| Crystal | Space group | System | Method | Remark | Result |
|---|---|---|---|---|---|
| one Mo atom replacing one Al atom 2.9 Å under the Al-terminated (100) face of NiAl | - | - | rev-vdW-DF2 | this method missed its lab check on pure metals | impurity segregation energy, E(this site) − E(same site type 5.7 Å deep) -0.23 eV |
| Sc substituting for one Mo atom 0.7 Å beneath the stepped Mo(321) surface | - | - | BEEF-vdW on rescaled rev-vdW-DF2 geometries | the same calculation in rev-vdW-DF2 missed its lab check on pure metals | Sc-for-Mo substitution energy vs. solid scandium and molybdenum -1.08 eV; impurity segregation energy, E(this site) − E(same site type 4.0 Å deep) -0.93 eV |
| V_Si near the interface of SiO2 on strain-relaxed Si0.25Ge0.75(001) | - | 0.2 Å into the amorphous SiO2 from interface 1, at a site bonded to 2 O + 2 Si, Fermi level at the VBM of Si0.25Ge0.75, against Si | HSE | one site in one model; the defect moves or rebonds away from this site; includes a wider rearrangement of the stack; not checked against measurements | formation energy (q = -1) 2.74 eV |
| gaseous NbH2(SiHF2)Cp2 | - | - | ωB97X-D3(BJ) | - | electric dipole magnitude 5.25 D |
| Al0.67Sc0.33N:Zn,O (layered hexagonal, planarity enforced, Zn = 4.17% of cations, O = 4.17% of anions) | - | 0 GPa, Al30Sc16Zn2N46O2 quasirandom supercell, single configuration | r2SCAN+rVV10 | - | average Bader charge of Al 2.51 e; average Bader charge of Sc 1.89 e; average Bader charge of Zn 1.14 e; average Bader charge of N -2.28 e; average Bader charge of O -1.46 e |
| amorphous In-Ga-Zn oxide (In:Ga:Zn = 2:3:1) | - | H atom (neighbours Ga at 1.63 Å (which has 4 O), Ga at 2.00 Å (5 O); nearest O at 2.41 and 2.53 Å) at an O vacancy with one H 4.0 Å away (charge 0; as H on metal; the missing O was bonded to 2 In and 2 Ga; the metals nearest to the vacant site are In at 1.7 Å, Zn at 1.8 Å, Ga at 2.2 Å, Ga at 3.2 Å and Ga at 3.6 Å) | HSE06 on r2SCAN geometries | a learned potential made the glass; it may ionize in a larger cell; this form is never the stable one in HSE06 | s-like net spin within the atom's PAW radius 0.007 electrons |
| amorphous phase of In-Ga-Zn-O with 2:1:1 cation stoichiometry | - | Ga atom (bonded to 4 O; 3.49 Å from the defect) at an O vacancy (charge 0; the missing O was bonded to 3 In and 1 Zn; nearest metals In at 1.8 Å, Zn at 2.1 Å, In at 2.3 Å, In at 2.3 Å and Ga at 3.3 Å) | r²SCAN | not checked against measurements; a learned potential made the glass; with the core hole its sign may differ | initial-state contribution to the Ga 1s binding energy shift from the average over Ga atoms in the defect-free film 0.07 eV; Ga 1s binding energy shift without final-state effects, relative to the same atom in the absence of the defect 0.08 eV |
| the aqueous conversion of [Fe(NO3)2(H2O)3] (pentagonal bipyramidal, quintet, ligand bound by 4 O) to [Fe(NO3)2(H2O)4] (octahedral, quintet, ligand bound by 2 O) | - | balanced by liquid water; ligand, in any protonation state: nitrate | LC-ωPBE-D3(BJ)/SMD//B3LYP-D4 with no outer waters | not checked against measurements | change in standard Gibbs free energy at 25 °C 16.8 kJ/mol |
| ReCoB | Pnma | - | LAK | not checked against measurements; the lattice has imaginary phonons at 295 K in one or more functionals | total Fermi surface area, summed over both spins 22.2 Å⁻²; average carrier speed at the Fermi level 2.47 ×10⁵ m/s; N(EF) 0.595 states/(eV atom) |
| clean monoclinic HfO2(-111) surface | - | band of the antisymmetric Hf-O stretch of O bonded to two Hf (one mode per cell) at the reacting site after the step HfCl3* → HfCl2* + Cl* (earlier: HfCl4 dissociates at its bond to Cl), A_cell = 1.3 nm² | r2SCAN+rVV10 | the product may have lower forms | bond length averaged over the stretching bonds 1.939 Å; Cartesian interatomic force constant along the bond 18.4 eV/Å²; contrib. of named motion to band 75 % |
| gaseous Se(tBu)2 | - | name: bis(tert-butyl)selenium | G0W0@ωB97X-D3(BJ)//ωB97X-D3(BJ) | not checked against measurements | binding energy of occupied level 14, counted from the highest, with levels of like energy grouped 21.3 eV; binding energy of occupied level 15, counted from the highest, with levels of like energy grouped 22.3 eV; binding energy of occupied level 16, counted from the highest, with levels of like energy grouped 25.4 eV; binding energy of occupied level 17, counted from the highest, with levels of like energy grouped 25.9 eV |
| grain boundary diffusion of Mg along the Σ7 (321)[-111] symmetric tilt boundary in fcc Al | - | - | r²SCAN | this method missed its lab check | Q ∥ [-111] (incl. any defect formation) 1.24 eV; Q ∥ [1-45] (incl. any defect formation) 1.24 eV |
| adsorbate-free hexagonal La2O3(0001) surface | - | reaction La* + HfCl4(g) → [1 Hf in La's place, with 1 Cl adsorbed]* + LaCl3(g) at a top La atom (originally bonded to 6 O), A = 1.20 nm² per surface cell | RPBE//r2SCAN+rVV10 | not checked against measurements | reaction energy ΔE of the surface conversion -0.47 eV |
| cleavage of Si3H8* into SiH3SiHSiH3* and H* on CsCl-structured RuSi(110) with Ru/Si termination and 12.3 preadsorbed O per nm² | - | lateral cell area: 0.97 nm² | harmonic transition-state theory on r2SCAN+rVV10//rev-vdW-DF2 | the same calculation in rev-vdW-DF2 missed its lab check on clean surfaces' barriers; the layer has a lower arrangement that the search missed; the barrier may be too high, as the path starts above the reactants' lowest state; the surface itself rearranges; counts from the reactant's rearranged layer; the top may be too high, as its layer is in a higher form than the reactant's; the search may have missed a lower arrangement of the layer; may include a further rebuilding of the surface; a lower path, on which other bonds change too, may exist; any barrier to entering the layer is left out | decadic logarithm of the reactive sticking coefficient at 300 °C in the absence of blocking by the layer -5.9 |
| hafnium zirconate (HfZrO4) | P2_1, No. 4 | Li at the Hf position, ordered alloy | HSE | a further charge may be stable | q_max (stable charge states) 1 e; lower limit of the stable charge states -3 e |
| (101) surface of α-cristobalite SiO2 with 4.9 Q³ silanols/nm² | - | band of the antisymmetric C-H stretch of CH3 bonded to Si (4 modes per cell) at the reacting site after the step O-H* + SiMe3(NC4H8) → O-SiMe2(NC4H8)* + CH4, A_cell = 1.6 nm² | r2SCAN+rVV10 | such values missed their lab check in r2SCAN+rVV10; the product may have lower forms | ω_harm (lowest mode of the band) 3097 cm⁻¹; highest harmonic normal-mode frequency within the band 3106 cm⁻¹ |
| post-reactive complex in the gas-phase abstraction reaction of CoCl2 with SiCl3 to give CoCl and SiCl4 | - | 2S+1 = 3 | ωB97M-V//ωB97X-D3(BJ) | not checked against measurements | enthalpy at 298 K with respect to the infinitely separated reactants -140.4 kJ/mol |
| m-WO3(001)-supported W_6 cluster (bare support) | - | lowest-lying isomer found, unreacted with the support | GGA-PBEsol | the same calculation in r2SCAN+rVV10 missed its lab check; includes a change of depth between the clusters; rests on an intact structure that is metastable against reacting with the surface | fragmentation energy into adsorbed clusters of 4 and 2 atoms -0.02 eV |
| F-43m InP host with antimony incorporated at 3.12% of the phosphorus lattice positions (6.1×10²⁰ cm⁻³) | - | neutral dopant in a periodic supercell, lattice parameters fixed at undoped r2SCAN+rVV10 values, -43m site symmetry | r²SCAN | not checked against measurements | avg. NN bond length at the Sb atom 2.737 Å; distance of Sb from the ideal lattice position 0.00 Å; mean undoped-host bond length at the substitution site 2.549 Å |
| amorphous indium-zinc oxide (1:1 In:Zn) | - | In atom (bonded to 5 O; to 6 O without the defect; 2.80 Å from the defect) at an O vacancy holding two H (charge +2; as one H on metal and a hydroxyl; the missing O was bonded to 3 In and 1 Zn; nearest metals Zn at 1.8 Å, In at 2.2 Å, In at 2.3 Å, In at 2.8 Å and In at 3.0 Å) | r²SCAN | not checked against measurements; a learned potential made the glass; without the cell's charged background, about 0.2 eV higher per unit of positive charge; with the core hole its sign may differ | initial-state contribution to the In 1s binding energy shift from the average over In atoms in the defect-free film 0.23 eV; In 1s binding energy shift without final-state effects, relative to the same atom in the absence of the defect 0.11 eV |
| Fe_In near the a-HfO2/a-In3GaZn2O8 interface | - | layer: amorphous In3GaZn2O8, distance from interface 2: 0.7 Å, bonded atoms: 6 O | HISS | one site in one model; shallow levels aren't counted; includes a wider rearrangement of the stack | stable charge state at the VBM of amorphous In3GaZn2O8 2 e; thermodynamically stable charge state for EF at the a-In3GaZn2O8 CBM -1 e |
| amorphous silicon oxycarbide with 9% C and no H (modelled as Si42C10O64) | - | reaction Si-O + HBr → Si-Br + H-O of one molecule with one Si-O bond, at the bond with the lowest transition state found | r2SCAN on r2SCAN+rVV10 geometries | barely checked against measurements; the glass is a bond-switching model; probably about 0.2 eV too low, to judge by coupled cluster on molecules | reaction barrier measured from the molecule's most stable state beside the bond 0.51 eV |
| V_O–N complex near the a-ZrO2/a-Al2O3 interface | - | 0.1 Å deep in a-Al2O3, measured from interface 1 | r²SCAN | one site in one model; the defect moves or rebonds away from this site; a lower structure may be missing; an unsure charge correction; its depth differs with its charge; not checked against measurements | E_bind of N (isolated-atom reference, positive = stable against loss of the atom), EF at the amorphous ZrO2 VBM 3.73 eV |
| reaction NiCp(NO)* → Ni(cyclo[CCHCHCHCH])(NO)* + H* on Ni-terminated δ-Ni2Si(100) (axes b < a < c) precovered with 22.9 Ni per nm² | - | lateral cell area: 1.05 nm² | harmonic transition-state theory on optB88-vdW//rev-vdW-DF2 | the same calculation in rev-vdW-DF2 missed its lab check on clean surfaces' barriers; the program warned about an electronic state; may be too fast, as any rise to the separated fragments isn't counted | lg(k_fwd/s⁻¹) at 200 °C 5.0; lg(k_fwd/s⁻¹) at 300 °C 6.4; lg(k_fwd/s⁻¹) at 400 °C 7.5; log10 of the reaction probability per incident gas molecule at 300 °C 0.0 |
| clean (111) surface of copper | - | C atom (in CH3; bonded to 3 H, and to 3 Cu of the surface; one of 2 alike) of the adsorbed product of the step AlMe* → Al* + Me* (earlier: AlMe3 monomer dissociates at its bond to Me, then the fragment gives Me to the face), θ = 1.14 nm⁻² | RPBE ΔSCF on r2SCAN+rVV10 geometries | its lab check passed, but had no case like this; the product may have lower forms | C 1s core-level binding energy relative to EF (calibrated against one experimental peak) 283.73 eV |
| wurtzite AlN | P63mc | Zr on Al's site next to a vacancy of N, charge -1, spin 1/2, about Cs symmetry, nucleus: Al with 4 N at 1.87 to 1.90 Å, 3.32 Å from the atom with the most spin, mean of 2 alike | r2SCAN on HSE06 geometries | - | ²⁷Al CQ 1.93 MHz; spin density integrated over the atom's Voronoi cell 0.002 electrons |
| amorphous gallium-zinc oxide (5:1 Ga:Zn) | - | O atom (bonded to 2 Ga and 1 Zn at 1.79 to 2.09 Å), no defects, quench #6 | LAK on r2SCAN geometries | such values missed their lab check; a learned potential made the glass | C_Q(¹⁷O) 4.55 MHz |
| 2H-phase WS2 (P63/mmc) with 3.12% V-for-W substitution (dopant concentration 5.7×10²⁰ cm⁻³) | - | layered bulk, neutral dopants in a periodic supercell, undoped r2SCAN+rVV10 lattice parameters, without SOC | r2SCAN on r2SCAN+rVV10 geometries | not checked against measurements | number of free holes per dopant atom 1 |
| an extra O atom in amorphous Ti47N33O20 | - | mean over cells, most stable site half filled in equilibrium with ideal triplet O2 gas | r²SCAN | not checked against measurements; the glass itself settled at a site, which makes this unsure; a cell of the glass isn't fully settled; a most stable site has a host atom moved to another place, and a lower one may have been missed; a learned potential made the glass | decimal logarithm of the gas-phase pressure in bar at 25 °C -157.4; decimal logarithm of the gas-phase pressure in bar at 100 °C -123.8; decimal logarithm of the gas-phase pressure in bar at 400 °C -64.5 |
| the reaction SiH2OC(CH3)(CHC(CH3)(O))* → acac* + SiH2* on Co/Si-terminated CoSi2(110) | - | acac: acetylacetonate | rev-vdW-DF2 | not checked against measurements | reaction energy relative to isolated adsorbed species, without coadsorbate interactions 0.26 eV |
| O vacancy near the amorphous-Al2O3/bixbyite-In2O3(001) interface | - | 4.1 Å into the amorphous Al2O3 from interface 2, at a site bonded to 3 Al, Fermi level at the VBM of bixbyite In2O3, against O2 molecules | HISS | one site in one model; a nearby site is lower; a lower state of another sort isn't counted; not converged with the cell's size; a lower structure may be missing; not checked against measurements | formation energy (q = +2) -3.00 eV |
| complex of Pt(CH3)3F3 with Al(CH3)2F formed when Pt(CH3)2F4 and Al(CH3)3 exchange ligands in the gas phase | - | spin multiplicity 1 | ωB97X-D3(BJ) | - | d(Pt–F) for the bond broken by the reaction 2.19 Å; Pt-F MBO (bond broken on reaction) 0.18; d(Al–C) for the bond broken by the reaction 4.34 Å; Al-C MBO (bond broken on reaction) 0.00; Pt-C bond distance (bond that forms during the reaction) 2.07 Å; Mayer bond order of the Pt–C bond formed in the reaction 0.87 |